Calculated properties

We ran DFT-PBEsol on Y2CaAs2 in P4/mbm, no. 127 and found that its lowest zone-centre optic mode frequency (negative when imaginary) is 90.01 1/cm.
We ran MACE-MPA-0+D3(BJ) (machine-learned potential) on SnGeSe4 in C2/c, no. 15 and found that its lowest zone-centre optic mode frequency (negative when imaginary) is 53.46 1/cm.
When AlRu4Ta3 in P4/mmm, no. 123 is calculated with DFT-PBEsol, the lowest zone-centre optic mode frequency (negative when imaginary) is 58.10 1/cm.
We ran MACE-MPA-0 (machine-learned potential) on Sn4Cu2Pd in R-3m, no. 166 and found that its lowest zone-centre optic mode frequency (negative when imaginary) is 49.49 1/cm.
We ran PET-OMat-S (machine-learned potential) on Ca4S3 in R-3m, no. 166 and found that its lowest zone-centre optic mode frequency (negative when imaginary) is 77.20 1/cm.
When CdSr2PAs in Cmc21, no. 36 is calculated with PET-MAD-S 1.6+D3(BJ) (machine-learned potential), the lowest zone-centre optic mode frequency (negative when imaginary) is 70.45 1/cm.
When Fe5As in Cmmm, no. 65 is calculated with DFT-r2SCAN (remark: doubtful: it relaxed to a cell whose proportions differ from the given one's by over 8%), the lowest zone-centre optic mode frequency (negative when imaginary) is 97.01 1/cm.
When TiZr2HfN4 in C2/m, no. 12 is calculated with PET-MAD-S 1.6 (machine-learned potential), the lowest zone-centre optic mode frequency (negative when imaginary) is 131.3 1/cm.